Simulation summary

formula  space group  case  theory  remark  specific surface energy [J/m^2]
orthorhombic ordered In₀.₅Ga₀.₅As (100)  Pmn2₁  8.3 Å thick film  PBEsol  -  0.57
Heusler MgNi₂Sn (110)  -  6.5 Å thick film  PBE+rVV10L  doubtful: it includes the strain energy of another functional's geometry  1.25
rhombohedral C₂TaTi (101̄0)  R3̄m  3.6 Å thick film  PET-OMAD-S (machine-learned potential)  -  3.21
layered LiO₂Ti (112̄0)  R3̄m  8.6 Å thick film  MACE-MPA-0 (machine-learned potential)  -  1.16
rhombohedral CIn₂N (112̄0)  R3̄m  6.7 Å thick film  PET-OMAD-S (machine-learned potential)  -  1.35
orthorhombic ordered Ta₀.₂₅Nb₀.₇₅S₂ (100)  Cmmm  4.2 Å thick film  WC  doubtful: it includes the strain energy of another functional's geometry  0.87
tetragonal zirconium orthogermanate (ZrGeO₄)  I4̄m2  (100) facet, 7.6 Å thick film  PBEsol  -  0.91
InAlN2  Pna21  (100) surface, 11.5 Å film  PET-OMAD-S (machine-learned potential)  -  1.72